Simulation summary

| compound | case | theory | remark | base-10 logarithm of the equilibrium constant at 25 °C | standard Gibbs energy of reaction (ΔrG°) at 25 °C [kJ/mol] |
|---|---|---|---|---|---|
| the aqueous equilibrium [SiO2(OH)2]²⁻ + C3H6O3 ⇌ [SiO(C3H4O3)(OH)2]²⁻ + H2O | ligand, in any protonation state: L-lactate | ωB97M-V/SMD//B3LYP-D4 with no outer waters | not checked against measurements, and ωB97M-V/SMD's mean absolute error on binding constants is 8.1 log units | 14.3 | -81.9 |
| aqueous complexation of [Zr(OH)2(H2O)6]²⁺ by H2O2 yielding [Zr(O2)(H2O)6]²⁺ + 2 H2O | ligand, in any protonation state: peroxide | ωB97M-V/SMD//B3LYP-D4 with no outer waters | not checked against measurements, and ωB97M-V/SMD's mean absolute error on binding constants is 8.1 log units | 5.5 | -31.3 |
| aqueous equilibrium [NbO(O2)(OH)2(H2O)2]⁻ + H2O2 ⇌ [NbO(O2)2(H2O)2]⁻ + 2 H2O | ligand, in any protonation state: peroxide | ωB97M-V/SMD//B3LYP-D4 with 12 explicit outer waters | not checked against measurements, and ωB97M-V/SMD's mean absolute error on binding constants is 1.8 log units | 5.4 | -31.1 |
| reaction [AsO2(OH)2]⁻ + H4SiO4 ⇌ [AsO2(H3SiO4)(OH)]⁻ + H2O in aqueous solution | ligand, in any protonation state: silicate | ωB97M-V/SMD//B3LYP-D4 with 12 explicit outer waters | not checked against measurements, and ωB97M-V/SMD's mean absolute error on binding constants is 1.8 log units | -2.1 | 11.9 |